Simulation summary

We ran r2SCAN meta-GGA on the (01-12) surface of LuMo(PO4)3 [R3c] (remark: may be polar) and found that its specific surface energy is 0.87 J m-2.

We ran r2SCAN meta-GGA on the ZnBeScAlO5(001) surface [Pc, #7] and found that its specific surface energy is 1.15 J m-2.